Compound, Symmetry, Case, Functional, Computed direct band gap [eV], experiment
CsH₂SbO₄, P2₁, ε_biax = -2.25% in the (001) plane, HSE06@PBE, 4.609, -
cubic TiBaO₃, -, applied [001]–[110] shear of +2.4%, PBEsol, 1.767, "unstrained TiBaO3 (Pm-3m): band gap 3.41 eV (thermal gap from high-temperature equilibrium conductivity (above 600 C), conductivity minimum vs PO2)"
Ga₂CdZn₂GeO₈, Cm, "uniaxially strained by -1.5% along [010], zero transverse strain", HSE06@PBE, 2.361, -
ordered Cd₀.₅Zn₀.₅Te, P4̄m2, -, PBE, 0.929, -
tetragonal WPbO₄, -, -, HSE06@PBE, 4.600, band gap 3.9 eV (scheelite)
LiH₂OCl, Cmcm, ε_biax = +0.75% in the (100) plane, HSE06, 6.781, -
AlGaInP₃, P3m1, -, PBEsol, 0.837, -
Zn₅CdS₆, P3m1, -, PBE+D3, 1.582, -
ordered AlP₀.₅As₀.₂₅Sb₀.₂₅, Pmm2, +2% uniaxial strain parallel to [010], PBE+D3, 0.636, -
B2 CsBr, -, at 1 GPa, HSE06@PBE, 5.743, "CsBr (CsCl type, Pm-3m) at ambient pressure: band gap 7.3 eV (mostly low-temperature values)"
TiHfY₂O₇, Cm, -, GW (G0W0@PBE), 6.242, -
ZnCd₅S₅Se, P3m1, -, HSE06@PBE, 1.545, -